DFT results

r2SCAN shifted to the HSE06 gap predicts that Ga11O15N [#1] has a 589 nm refractive index along an indicatrix axis inclined at 37° to a of 1.93, a refractive index (589 nm, 49° from c) of 1.95 and a real part of the refractive index at 589 nm with the electric field 33° off the b axis of 1.96.
r2SCAN shifted to the HSE06 gap gives SrTi(AsO4)2 [#12] a refractive index n_b at 589 nm of 1.85, a refractive index (589 nm, 27° from c) of 1.87 and a 589 nm refractive index along an indicatrix axis inclined at 31° to a of 1.91.
r2SCAN shifted to the HSE06 gap gives TiSn3O8 [#71] a RI at 589 nm (along a) of 2.18, a refractive index n_b at 589 nm of 2.07 and a refractive index at 589 nm for light polarized along c of 2.04.
r2SCAN+U shifted to the HSE06 gap gives V3P6O20 [#20] a RI at 589 nm (along a) of 3.10, a refractive index n_b at 589 nm of 1.76 and a refractive index at 589 nm for light polarized along c of 1.81.
r2SCAN shifted to the HSE06 gap predicts that ordered Hf0.5Ti0.5NiSn [#6] has a refractive index (589 nm, 46° from c) of 4.45, a 589 nm refractive index along an indicatrix axis inclined at 27° to a of 4.53 and a refractive index n_b at 589 nm of 4.54.
r2SCAN+rVV10 shifted to the HSE06 gap gives BaAgCdCl6 [#5] a 589 nm refractive index along an indicatrix axis inclined at 30° to a of 1.70, a refractive index n_b at 589 nm of 2.00 and a refractive index (589 nm, 35° from c) of 2.07.
r2SCAN+rVV10 shifted to the HSE06 gap predicts that C11H8ClN3O [#2] has a real part of the refractive index at 589 nm with the electric field 23° off the b axis of 1.54, a refractive index (589 nm, 40° from c) of 2.03 and a 589 nm refractive index along an indicatrix axis inclined at 44° to a of 2.16.
r2SCAN+rVV10 shifted to the HSE06 gap gives bismuth(V) fluoride [#15] a refractive index (589 nm, 44° from c) of 1.57, a refractive index n_b at 589 nm of 1.66 and a 589 nm refractive index along an indicatrix axis inclined at 29° to a of 1.69.